DFT results

LAK with a full core hole on r²SCAN geometries predicts that an O atom (neighbours Zn at 1.97 Å (which has 4 O), Zn at 1.98 Å (5 O), Zn at 2.07 Å (4 O), In at 2.16 Å (5 O); 2.86 Å from the defect) at an O vacancy (charge +2; the missing O was bonded to 2 In and 2 Zn; nearest metals In at 1.8 Å, Zn at 2.2 Å, Zn at 2.5 Å, In at 2.9 Å and Zn at 3.2 Å) in amorphous oxide of In and Zn in the atomic ratio 1:5 (1 eV smearing, energy calibration from the experimental ZnO peak position) (remark: such values missed their lab check; a learned potential made the glass) has a X-ray absorption peak energy Ep (O K edge, 5th of 5 peaks) of 544.9 eV.
r²SCAN with a full core hole predicts that an O atom (neighbours Ga at 1.85 Å (which has 5 O), Ga at 1.88 Å (5 O), Ga at 1.94 Å (4 O); 2.62 Å from the defect) at an O vacancy (charge 0; the missing O was bonded to 3 Ga; nearest metals Ga at 1.5 Å, Ga at 1.6 Å, Ga at 2.1 Å, Ga at 3.3 Å and Ga at 3.4 Å) in amorphous oxide of In and Ga in the atomic ratio 1:5 (1 eV smearing, energy calibration from the experimental ZnO peak position) (remark: such values missed their lab check; a learned potential made the glass) has a X-ray absorption peak energy Ep (O K edge, 5th of 5 peaks) of 545.0 eV.
r²SCAN with half a core hole predicts that an O atom (neighbours Zn at 1.90 Å (which has 4 O), Zn at 2.04 Å (4 O), In at 2.14 Å (5 O), In at 2.39 Å (6 O)) in a-In–Ga–Zn–O with cation ratio In:Ga:Zn = 1:1:2 (melt-quench model no. 8, without defects, 1 eV smearing, energy calibration from the experimental ZnO peak position) (remark: such values missed their lab check; a learned potential made the glass) has a X-ray absorption peak energy Ep (O K edge, 5th of 5 peaks) of 541.4 eV.